DFT results

Task: estimate the HSE06 result for the magnesium–phosphorus complex (Mg_Si–P_C) in 4H-carborundum (on the quasi-cubic site of C and the quasi-cubic site of Si, net spin 1 μB at charge 0 and 0 μB at charge -1).
Answer: configuration-coordinate difference ΔQ between the q = 0 and q = -1 equilibrium geometries 0.88 amu^½ Å and largest single-atom relaxation between charge states 0 and -1 0.07 Å

Task: estimate the r²SCAN result for interstitial Cu atom in the vicinity of the a-HfO2/a-In3GaZn2O8 interface (amorphous In3GaZn2O8 side of interface 2, depth 0.5 Å, bound to 4 O and 1 Zn in the +3 charge state, 2 O and 1 Zn in the +1 state) (remark: one site in one model; one charge is only metastable; the glass itself may hold the carrier; includes a wider rearrangement of the stack).
Answer: +2/+1 trap level above the valence band edge of amorphous In3GaZn2O8 1.40 eV